| Crystal | System | Method | Remark | ΔG of adsorption at 200 °C and a pressure of 10 Pa, harmonic adsorbate model [eV] | ΔG of adsorption at 300 °C and a pressure of 10 Pa, harmonic adsorbate model [eV] | ΔG of adsorption at 400 °C and a pressure of 10 Pa, harmonic adsorbate model [eV] |
|---|---|---|---|---|---|---|
| Rh(hfac)(CO)2 adsorbed on Rh(211) | hfac: hexafluoroacetylacetonate | rev-vdW-DF2 | this method missed its lab check on binding energies | -2.55 | -2.27 | -1.99 |
| NHCHCHNH(ads) on NiAl(110) with Al/Ni termination | - | RPBE//rev-vdW-DF2 | the same calculation in rev-vdW-DF2 missed its lab check on binding energies | 0.66 | 0.96 | 1.26 |
| cyclo[CH(SiI3)CHCHCHCH] adsorbed on Ni/Si-terminated NiSi(010) (axes b < a < c) | - | r2SCAN+rVV10//rev-vdW-DF2 | the same calculation in rev-vdW-DF2 missed its lab check on binding energies | -1.37 | -1.03 | -0.70 |
| Al(CH3CH(CH2)CH3)F2* on Al/Ir-terminated IrAl(110) | - | RPBE//rev-vdW-DF2 | the same calculation in rev-vdW-DF2 missed its lab check on binding energies | 0.25 | 0.55 | 0.83 |
| Mo(CH2CHCH2)Cp(CO)2 adsorbed on Mo(321) | - | r2SCAN+rVV10//rev-vdW-DF2 | the same calculation in rev-vdW-DF2 missed its lab check on binding energies; some starts fell apart, so it may be short-lived | -4.97 | -4.62 | -4.29 |
| MoO2Cl2(ads) on Mo3Si(110) with Si termination | - | r2SCAN+rVV10//rev-vdW-DF2 | the same calculation in rev-vdW-DF2 missed its lab check on binding energies | -1.73 | -1.44 | -1.15 |
| C2H4 on the (0001) surface of ruthenium | - | r2SCAN+rVV10//rev-vdW-DF2 | the same calculation in rev-vdW-DF2 missed its lab check on binding energies | -0.53 | -0.27 | -0.02 |
| CH3CHCHC(CH3)O adsorbed on Al-terminated θ-CuAl2(001) | - | rev-vdW-DF2 | this method missed its lab check on binding energies | -0.91 | -0.61 | -0.31 |
| CH2NH adsorbed at the Ni-terminated (100) face of δ-Ni2Si, with axes b < a < c | - | rev-vdW-DF2 | this method missed its lab check on binding energies | -0.21 | 0.06 | 0.32 |
| CH4–MoSi2(110) adsorption system (tetragonal substrate, molybdenum/silicon surface termination) | - | r2SCAN+rVV10//rev-vdW-DF2 | the same calculation in rev-vdW-DF2 missed its lab check on binding energies | 0.62 | 0.80 | 0.98 |
| CH3CH2CH3(ads) on Al3Ti(110) with Al termination | - | r2SCAN+rVV10//rev-vdW-DF2 | the same calculation in rev-vdW-DF2 missed its lab check on binding energies | 0.79 | 1.00 | 1.20 |
| SiH2Cl2 adsorbate on a Si/Ti-terminated (131) slab of C54-type TiSi2 (bulk axes a < b < c) | - | optB88-vdW//rev-vdW-DF2 | the same calculation in rev-vdW-DF2 missed its lab check on binding energies; some starts fell apart, so it may be short-lived | -0.38 | -0.14 | 0.11 |
| TaF5(ads) on Al3Ta(110) with Al termination | - | r2SCAN+rVV10//rev-vdW-DF2 | the same calculation in rev-vdW-DF2 missed its lab check on binding energies | -1.14 | -0.86 | -0.57 |
| HCOOH on the (0001) surface of cobalt | - | rev-vdW-DF2 | this method missed its lab check on binding energies | 0.54 | 0.78 | 1.02 |
| Al(Me-amd)Cl2 adsorbed on Al/Sc-terminated Al3Sc(111) | Me-amd: N,N'-dimethylacetamidinate | r2SCAN+rVV10//rev-vdW-DF2 | the same calculation in rev-vdW-DF2 missed its lab check on binding energies; a pose with a barely broken bond is lower; some starts fell apart, so it may be short-lived | 0.04 | 0.35 | 0.65 |
| O2(ads) on NbSi2(10-12) with Si termination | - | rev-vdW-DF2 | this method missed its lab check on binding energies; some starts fell apart, so it may be short-lived | -1.44 | -1.19 | -0.95 |